When antiperovskite La3InO in Pm-3m is calculated with DFT (PBE), the magnetic moment is 0.0 μB/atom. When Ni₄MgYb in F-43m is calculated with r2SCAN+rVV10, the magnetic moment is 0.2 μB/atom.